At the rev-vdW-DF2 level, AlCl3* on Al/Ir-terminated IrAl(110) shows a shortest bond from adsorbate Al to surface Ir of 2.44 Å, a shortest bond from adsorbate Al to surface Al of 3.00 Å, a shortest bond from adsorbate Cl to surface Ir of 2.55 Å, a shortest bond from adsorbate Cl to surface Al of 2.46 Å and a longest Al-Cl bond length within the adsorbate of 2.32 Å.